Compound	Functional	Remark	Thermodynamic threshold energy at 0 K [eV]
gas-phase dissociative electron attachment e⁻ + InMe(NMe2) → InMe⁻ + NMe2	CCSD(T)//ωB97X-D3(BJ)	not checked against measurements	0.93
gas-phase dissociative electron attachment e⁻ + SiMe2(iBu) → SiMe(iBu)⁻ + CH3	ωB97M-V//ωB97X-D3(BJ)	not checked against measurements	2.15
SF⁺ formation from gas-phase SF2 (e⁻ + SF2 → SF⁺ + F + 2e⁻)	r2SCAN-D4//ωB97X-D3(BJ)	not checked against measurements	13.83
gas-phase reaction e + AgS → Ag⁺ + S + 2e	r2SCAN-D4//ωB97X-D3(BJ)	not checked against measurements	10.23
gas-phase dissociative electron attachment e⁻ + GaMe2(SMe) → GaMe(SMe)⁻ + CH3	B2GP-PLYP-D3(BJ)//ωB97X-D3(BJ)	not checked against measurements	1.55
gas-phase electron-impact dissociative ionization HfF(NH3) + e⁻ → NH3⁺ + HfF + 2e⁻	B2GP-PLYP-D3(BJ)//ωB97X-D3(BJ)	not checked against measurements	11.01
capture of a free electron by vapor-phase W(C6H6)(CO)2 with dissociation to W(CO)2⁻ + C6H6	ωB97M-V//ωB97X-D3(BJ)	not checked against measurements; spin-contaminated	1.99
gas-phase dissociative electron attachment e⁻ + SiF2(SMe) → SiF2 + SMe⁻	PBE0-D3(BJ)//ωB97X-D3(BJ)	not checked against measurements	0.11